Calculated properties

[r2SCAN ΔSCF on r2SCAN+rVV10 geometries] Mo(110)-(2×1)-O (θ = 1/2, 3-fold hollow sites), I atom (bonded to 3 Mo of the surface; one of 2 alike) of reacted SiH2I2 (split into SiH2 (on O) and 2 × I (on Mo)), surface coverage 0.89 nm⁻² (remark: not checked against measurements; other products may be lower): I 3d5/2 XPS chemical shift referenced to I bonded to Si in the free SiH2I2 molecule after addition of the adsorbate-free surface's work function = -1.97 eV, initial-state component of the I 3d5/2 binding energy shift with respect to I bound to Si in gaseous SiH2I2, vacuum-referenced by adding the adsorbate-free surface's work function = 0.84 eV, I 3d5/2 BE shift due to final-state effects, referenced to I bound to Si in SiH2I2 vapor (WF of the adsorbate-free surface added to the BE) = -2.81 eV
[r2SCAN ΔSCF on r2SCAN+rVV10 geometries] clean (111) surface of rhodium, I atom (in ISi; bonded to Si) of reacted SiI4 (split into ISi (on Rh) and 3 × I (on Rh)), surface coverage 1.01 nm⁻² (remark: not checked against measurements; other products may be lower; a charge-transfer final state, so the main line may lie higher): I 3d5/2 XPS chemical shift referenced to I bonded to Si in the free SiI4 molecule after addition of the adsorbate-free surface's work function = -1.82 eV, I 3d5/2 BE shift due to final-state effects, referenced to I bound to Si in SiI4 vapor (WF of the adsorbate-free surface added to the BE) = -2.12 eV
[PBEsol ΔSCF on r2SCAN+rVV10 geometries] hydroxylated (-111) face of monoclinic-phase HfO2 bearing 2.3 terminal and 2.3 bridging OH groups per square nanometer, I atom (in HHfI2O; bonded to Hf, and to Hf of the surface; accepting an H bond from O) of the adsorbed product of the step O-HfI3* + H2O → O-HfI2(OH)* + HI (earlier: HfI4 binds at O-H and loses I as HI), surface coverage 0.76 nm⁻² (remark: not checked against measurements; the product may have lower forms): I 3d5/2 XPS chemical shift referenced to the I atom bonded to Hf in the free HfI4 molecule = -2.00 eV
[r2SCAN ΔSCF on r2SCAN+rVV10 geometries] clean Si(100)-p(2×2) with buckled dimers, I atom (bonded to Si of the surface) of reacted SiH2I2 (split into H2ISi (on Si) and I (on Si)), surface coverage 0.85 nm⁻² (remark: not checked against measurements; other products may be lower): I 3d5/2 XPS chemical shift referenced to the I atom bonded to Si in the free SiH2I2 molecule = -1.94 eV, initial-state term of ΔEB(I 3d5/2) relative to I attached to Si in SiH2I2 gas = 0.07 eV, I 3d5/2 core-level shift minus its initial-state part, relative to I bonded to Si in gas-phase SiH2I2 = -2.01 eV
[RPBE ΔSCF on r2SCAN+rVV10 geometries] Ru(0001), with a quarter layer of O in hcp hollows (2×2), I atom (in HISi; bonded to Si, and to Ru of the surface) of reacted SiH2I2 (split into HISi (on O and Ru), H (on Ru) and I (on Ru)), coverage 0.99 per nm² (remark: not checked against measurements; other products may be lower): I 3d5/2 XPS chemical shift referenced to I bonded to Si in the free SiH2I2 molecule after addition of the adsorbate-free surface's work function = -2.11 eV
[HSE06 ΔSCF on r2SCAN+rVV10 geometries] bare, unpassivated amorphous InGaZnO4, I atom (bonded to Si, and to Ga of the surface) of intact adsorbed SiH2I2, surface coverage 0.86 nm⁻² (remark: not checked against measurements; one small patch, and a learned potential made the glass; at best metastable, as a reacted form is lower): I 3d5/2 XPS chemical shift referenced to the I atom bonded to Si in the free SiH2I2 molecule = -1.10 eV
[PBEsol ΔSCF on r2SCAN+rVV10 geometries] O-covered Ir(111) (0.25 ML, fcc sites, 2×2), I atom (bonded to Hf, and to 2 Ir of the surface; one of 2 alike) of intact adsorbed HfI4, surface coverage 0.98 nm⁻² (remark: not checked against measurements; partly dissociated, with a bond stretched by over 18%; at best metastable, as a reacted form is lower; a bond of the surface opens): I 3d5/2 XPS chemical shift referenced to I bonded to Hf in the free HfI4 molecule after addition of the adsorbate-free surface's work function = -1.07 eV
[PBEsol ΔSCF on r2SCAN+rVV10 geometries] bare α-Al2O3(0001), I atom (in I3Si; bonded to Si) of reacted SiI4 (split into I3Si (on Al and O) and I (on Al)), coverage 0.73 per nm² (remark: not checked against measurements; other products may be lower): I 3d5/2 XPS chemical shift referenced to the I atom bonded to Si in the free SiI4 molecule = -0.76 eV